DFT results

- ScPS4 [#2]: r²SCAN+D3(BJ) directionally averaged hole effective mass (harmonic mean) 1.233 m₀
- Ru4Co4Si3Ge [#6]: PET-OMat-S (machine-learned potential) volume 12.3 Å^3/atom
- Fe4NiInGa [Cm]: SOGGA11 (remark: doubtful: it includes the strain energy of another functional's geometry) ΔH_mix relative to Fe4NiGa2 (R-3m) and Fe4NiIn2 (R-3m) 13.09 meV atom⁻¹
- Hf3Zr3NiSb2 [#157], neutral hydrogen interstitial, cell size N_atoms = 27: HSE06 N(E) within ~0.4 eV of EF 0.451 states/eV per atom
- GeSi2 [P2/m]: GGA-PBEsol calculated largest gap near EF 0.425 eV, calculated electronic gap between occupied and empty levels 0.425 eV
- Ba2HfO4 [I4/mmm], (001) surface, 6.7 Å film: GGA-PBEsol (remark: doubtful) calculated direct gap Eg,dir 2.729 eV
- IrCuO4 [I41md], (110) surface, 4.4 Å film: r²SCAN work function 7.14 eV
- Sn3S4Se2, neutral selenium-site vacancy in a sheet, 27-atom simulation cell, with respect to the elemental phases: rSCAN (remark: doubtful: it includes the strain energy of another functional's geometry) formation energy E_f 1.70 eV
- Ru3B (110) surface [#63], 13.3 Å thin film: r²SCAN average nearest-neighbor distance 2.116 Å, slab thickness between the outermost nuclei 12.35 Å, shortest nearest-neighbor distance 2.022 Å
- FrLiHgSe2 [#119]: HSE06 calculated largest gap near EF 1.602 eV, calculated electronic gap between occupied and empty levels 1.602 eV
- Co2Pt [#139]: r²SCAN total magnetic moment per atom 1.40 Bohr magnetons per atom
- AlB2-type TiB2 [P6/mmm], Br substituting for B, 1 in 16: SevenNet-l3i5 (machine-learned potential) energy of substitution 5.98 eV